DFT results

Formula; Symmetry; Functional; Result; experimental value
hexagonal ScAl2; P6/mmm, no. 191; r2SCAN; "density 3.01 g/cm³; energy above competing phases 33 meV/atom; cohesive energy 4.23 eV/atom; states at Fermi level 0.35 per eV per atom"; ScAl2 (Fd-3m): density = 3.017 g/cm³ (X-ray density)
trigonal BeBC; P-3m1, no. 164; r2SCAN; volume 6.6 Å³/atom; -
monoclinic TlRu(SO4)2; C2/m, no. 12; r2SCAN; net moment 0.00 μB/atom; -
orthorhombic YTeBr; Pmmn, no. 59; HSE06; theoretical least direct gap 2.17 eV; -
monoclinic lithium magnesium orthosilicate; Pc, no. 7; PBEsol; density 2.63 g/cm³; -
cubic DyRh4In3; Im-3m, no. 229; PBEsol; energy to lift an f electron into the empty bands, in the Hubbard-I limit 3.7 eV; -
trigonal Pt3AlO2; P-3m1, no. 164; r2SCAN; "density 14.80 g/cm³; energy above competing phases 95 meV/atom; cohesive energy 5.76 eV/atom; states at Fermi level 0.47 per eV per atom"; -
rhombohedral Ta6Zn7; R-3m, no. 166; r2SCAN; volume 15.3 Å³/atom; -
trigonal Zr2TiI6; P-3m1, no. 164; r2SCAN+rVV10; "largest atomic moment 1.51 μB; magnetisation 0.00 T; size of the spin polarisation at Fermi level 0.0 %; lead of parallel spins over the best other order -106 meV per magnetic atom"; -
tetragonal Rb3Cd2F7; I4/mmm, no. 139; r2SCAN; energy of formation -2.74 eV/atom; -
orthorhombic GdNiSn; Pnma, no. 62; r2SCAN; "largest atomic moment 7.10 μB; magnetisation 0.00 T; size of the spin polarisation at Fermi level 0.0 %; lead of parallel spins over the best other order -4 meV per magnetic atom"; -
trigonal LiBiTe2; P3m1, no. 156; r2SCAN+rVV10; "density 6.11 g/cm³; energy above competing phases 25 meV/atom; cohesive energy 2.88 eV/atom"; -